Simulation summary

[GGA-PBEsol] Co4CuAgSn8 in C2/m, #12: density of states within about 0.4 eV of the Fermi level = 0.606 states/eV per atom, energy of mixing from Co2CuSn4 and Co2AgSn4 in the R-3m structure = 6.841 meV/atom
[HISS] Ta2AgCuAl2 in Pm, #6 (remark: doubtful: the average over energy may be far from the value at the Fermi level itself, and can even change the other way): density of states within about 0.4 eV of the Fermi level = 0.373 states/eV per atom
[HSE06] NaPdTl2F6 in I4/mmm, neutral F interstitial, 30-atom cell: density of states within about 0.4 eV of the Fermi level = 0.179 states/eV per atom
[LDA] CoAl7 in P2/m, #10, Ge_{Al} center (site 2 of 5), dopant: Ge, 3.57%: density of states within about 0.4 eV of the Fermi level = 0.455 states/eV per atom
[HSE06] CoPd2Ni5 in C2/m, #12 (remark: doubtful: the cells may be in different spin or electronic states, so their differences needn't come from the stated change): density of states within about 0.4 eV of the Fermi level = 0.349 states/eV per atom, spin polarisation near the Fermi level = -42.64 %
[HSE06] La8Ir3PdAu4 in R-3m, #166: density of states within about 0.4 eV of the Fermi level = 0.493 states/eV per atom
[GGA-PBEsol] MgLa2CoC in P4/mmm, #123: density of states within about 0.4 eV of the Fermi level = 0.685 states/eV per atom
[r²SCAN] Pd3Se2 in R3, #146, Br_{Se} center, substitution level 1/14: density of states within about 0.4 eV of the Fermi level = 0.402 states/eV per atom
[r2SCAN+D3(BJ)-ATM] Pd6AuCu2Sn3 in Pmmm, #47, V_{Cu}[0] center, 24-site supercell: density of states within about 0.4 eV of the Fermi level = 0.379 states/eV per atom
[GGA-PBEsol] Pd12AuIn3 in P4/mmm, #123, V_{In}[0] center (site 1 of 2), 32-site supercell: density of states within about 0.4 eV of the Fermi level = 0.916 states/eV per atom
[r²SCAN] Sr2CaPd3Sb4 in P-4m2, #115: density of states within about 0.4 eV of the Fermi level = 0.409 states/eV per atom
[HSE06] B11 TiAg in P4/nmm, Cd substituting for Ti, 1 in 16: density of states within about 0.4 eV of the Fermi level = 0.353 states/eV per atom
[MVS] half-Heusler HoPdBi: density of states within about 0.4 eV of the Fermi level = 1.583 states/eV per atom, spin polarisation near the Fermi level = -79.36 %, largest spin moment on one atom = 3.653 μB
[r²SCAN] Nb4InTe4Se4 in F-43m, #216: density of states within about 0.4 eV of the Fermi level = 0.623 states/eV per atom
[GGA-PBEsol] Sc4As3Se in Pm-3m: density of states within about 0.4 eV of the Fermi level = 0.257 states/eV per atom, shear modulus (Hill average) = 60.13 GPa, Young's modulus (Hill average) = 148.7 GPa, elastic constant C11 = 216.5 GPa, elastic constant C12 = 32.79 GPa, elastic constant C44 = 44.99 GPa
[r²SCAN] CoCu3Al4 in P4/mmm, Hg substituting for Al (next to 6 Al and 8 Cu), 1 in 16: density of states within about 0.4 eV of the Fermi level = 0.200 states/eV per atom, spin polarisation near the Fermi level = 3.35 %, net spin moment of the cell = 2.669 μB, largest spin moment on one atom = 0.848 μB
[HSE06] NbWAlC in P-3m1, #164, V_{C}[0] center (next to 6 W), 32-site supercell: density of states within about 0.4 eV of the Fermi level = 0.281 states/eV per atom
[r²SCAN] Hf2WTiC4 in R3m, #160, O_{C} center (next to 3 Hf and 3 W), substitution level 1/16: density of states within about 0.4 eV of the Fermi level = 0.197 states/eV per atom
[TM] HfZrSe3Te in P-3m1, #164: density of states within about 0.4 eV of the Fermi level = 0.228 states/eV per atom
[r²SCAN] VW4Sn in Amm2, #38: density of states within about 0.4 eV of the Fermi level = 0.654 states/eV per atom, energy of mixing from V5Sn and W5Sn in the Cmmm structure = 10.55 meV/atom
[r2SCAN+SOC] Ca2PtCuAl4 in Pm, #6: density of states within about 0.4 eV of the Fermi level = 0.361 states/eV per atom
[GGA-PBEsol] Ge6C in C2/m, #12: density of states within about 0.4 eV of the Fermi level = 0.083 states/eV per atom
[r²SCAN] IrNi3Ge2 in Pmc21, #26, Al_{Ge} center (next to 4 Ir and 5 Ni), substitution level 1/8: density of states within about 0.4 eV of the Fermi level = 0.459 states/eV per atom
[HSE03] La2Ga2Sn in P4/mbm, Al substituting for Ga, 1 in 12: density of states within about 0.4 eV of the Fermi level = 0.467 states/eV per atom